DFT results

With HSE, we obtain for ordered Sc0.5Al0.5N [R-3m] (+1% [11-20] uniaxial strain) a calculated band gap of 1.9 eV.